{"compound": "monoclinic Ba3Au2In4 intermetallic", "space_group": "C2/m", "system": "(001)-oriented surface, outermost layer Ba, subsurface In", "method": "r2SCAN", "direction-averaged surface stress (tensile positive) [N/m]": 0.8}
{"compound": "tetragonal Bi2NiO6 (bismuth nickel oxide)", "space_group": "P4_2/mnm", "method": "r2SCAN+U", "calculated direct gap Eg^dir [eV]": 0.14, "calculated band gap in the presence of spin-orbit coupling [eV]": 0.12}
{"compound": "trigonal Ba3Hf2TiO9 (barium hafnium titanium oxide)", "space_group": "P-3m1", "system": "(01-11)-oriented surface, outermost layer Ba3O3, subsurface Hf2TiO6 and, on the other side, outermost layer Hf2TiO6, subsurface Ba3O3", "method": "r2SCAN", "average surface energy [J/m^2]": 1.19, "height of occupied surface states above the valence-band maximum (VBM) [eV]": 1.01, "directionally averaged mean tensile surface stress f [N/m]": 2.1}
{"compound": "monoclinic Ba6Sr2Mg intermetallic", "space_group": "C2/m", "system": "neutral V_{Ba} center, site 4i at 0.28 0 0.18, Ba-rich", "method": "r2SCAN", "E_f [eV]": 1.6}
{"compound": "monoclinic Sc4MgO (scandium magnesium oxide)", "space_group": "C2/c", "system": "neutral V_{O} center, O-rich", "method": "r2SCAN", "formation energy without structural relaxation [eV]": 6.56, "change in total magnetization [μ_B]": -0.8}
{"compound": "tetragonal Ba3In2O6 (barium indium oxide)", "space_group": "I4/mmm", "system": "(103)-oriented surface, outermost layer Ba, subsurface 2 O, from the bulk band edges", "method": "HSE06", "EA [eV]": 1.7}
{"compound": "wurtzite ZnO", "system": "Ga_{Zn}-V_{O} associate", "method": "r2SCAN", "relative energy of the most stable configuration found at 3.23 Å separation (q = +3, closest pair set to zero) [eV]": -0.31, "relative energy of the most stable configuration found at 3.79 Å separation (q = +3, closest pair set to zero) [eV]": -0.47, "relative energy of the most stable configuration found at 4.57 Å separation (q = +3, closest pair set to zero) [eV]": -0.50}
{"compound": "triclinic V4OF11 (010)", "space_group": "P1", "system": "outermost layer 2 F, subsurface V2OF, from the bulk band edges", "method": "HSE06", "EA [eV]": 5.9}